Simulation summary

Task: estimate the PET-OMAD-S (machine-learned potential) result for Zr5MoN5 (No. 12).
Answer: lowest ω_opt(Γ) (< 0 if imaginary) -86.48 cm-1

Q: What does PET-OMat-S (machine-learned potential) give for MoTeSe (No. 31) (remark: without LO-TO splitting)?
A: The highest optical phonon frequency at Γ is 232 cm-1.

Q: What does r²SCAN give for HgCd2Te3 (No. 139)?
A: The lattice constant a is 4.284 Å, the unit-cell edge length c is 18.50 Å, the crystal density is 7.906 g/cc and the average nearest-neighbor distance ⟨dNN⟩ is 3.016 Å.

Task: estimate the DFT-LDA result for GeBi2Te4 (No. 166) ((10-10)-plane biaxial strain: +2%) (remark: doubtful).
Answer: CBM effective mass 0.14 m_e

Task: estimate the rev-vdW-DF2 result for calcium telluride (CaTe) (No. 166) (remark: doubtful: the cell is unstable against strain in DFT).
Answer: single-crystal elastic constant C11 39.85 GPa, single-crystal elastic constant C12 36.05 GPa, single-crystal elastic constant C13 1.06 GPa, single-crystal elastic constant C33 11.06 GPa and single-crystal elastic constant C44 -3.03 GPa

Q: What does r2SCAN+rVV10 give for C20H8F2Mn2O8S2 (No. 2)?
A: The K0 is 12 GPa.

Task: estimate the r²SCAN result for AlTi5 (No. 65) ((001)-plane biaxial strain: -0.8%).
Answer: strain energy 1.377 meV per atom and mean in-plane normal stress in the tension-positive convention -1.227 GPa

Task: estimate the GGA-PBEsol result for MnCaBaO4 (No. 107) (under uniaxial strain of +1% in the [001] direction) (remark: doubtful).
Answer: CBM effective mass 0.40 m_e

Task: estimate the GGA-PBEsol result for Au6Ba2SiGe (No. 99) (P = 2 GPa).
Answer: cell volume per atom 21.7 A^3/atom

Task: estimate the PET-OMat-S (machine-learned potential) result for Ag2ErLaSi2 (No. 164).
Answer: lowest ω_opt(Γ) (< 0 if imaginary) -86.44 cm-1

Q: What does HSE give for Fe4MnRuPt4Ni2 (P4mm) (remark: doubtful)?
A: The formation energy is -0.38 eV per atom.

Q: What does evGW@r2SCAN give for GeH3BCl5NSi (No. 11) (P = 1 GPa)?
A: The theoretical bandgap energy is 8.26 eV.

Task: estimate the SevenNet-0 (machine-learned potential) result for BiTaLi2O6 (No. 146).
Answer: formation energy -1.97 eV per atom

Task: estimate the GGA-PBEsol result for AgFe2GaTe4 (P1) (remark: not the ground state).
Answer: cell volume per atom 27.5 A^3/atom

Q: What does GGA-PBEsol give for Al2CuTi2 (No. 160)?
A: The cell volume per atom is 15.5 A^3/atom.

Q: What does rVV10 give for CF2OS (P21/c) (-1.5% biaxial strain in the (010) plane)?
A: The theoretical smallest valence-to-conduction band gap at the same k-point is 2.919 eV.

Q: What does GGA-PBEsol give for Sn4Ti5Hf (No. 83)?
A: The formation energy is -0.33 eV per atom.

Task: estimate the PET-OMat-S (machine-learned potential) result for InAlAgLiS4 (No. 82).
Answer: single-crystal elastic constant C44 26.42 GPa, isotropic Poisson ratio (VRH) 0.327, longitudinal wave speed cL in a polycrystal 4.492 km s⁻¹, speed of sound (shear waves, polycrystal) 2.279 km s⁻¹ and Debye characteristic temperature from elastic data 269.6 K

Q: What does GGA-PBEsol give for LiNbIrAl (P42/mmc)?
A: The cell volume per atom is 14.5 A^3/atom.

Q: What does MS1 give for Ag3Ni2Y3 (No. 189) (+2% (0001) biaxial strain, out-of-plane dimension fixed) (remark: doubtful: the average over energy may be far from the value at the Fermi level itself, and can even change the other way)?
A: The D(E) averaged from about 0.2 eV below to about 0.2 eV above EF is 0.719 states/eV per atom.

Task: estimate the DFT-LDA result for In4Al2Ba3 (No. 12).
Answer: D(E) averaged from about 0.2 eV below to about 0.2 eV above EF 0.532 states/eV per atom

Task: estimate the r2SCAN+D3(BJ) result for eriochalcite (H4CuO2Cl2) (P = 2.5 GPa).
Answer: max. atomic spin moment ms 0.662 Bohr magnetons

Q: What does r²SCAN give for Sn4Ag5 (No. 139) (remark: doubtful: it includes the strain energy of another functional's geometry)?
A: The formation energy is 0.16 eV per atom.

Q: What does GFN1-xTB (tight binding) give for zinc-blende aluminum phosphide (No. 216)?
A: The cell volume per atom is 21.5 A^3/atom.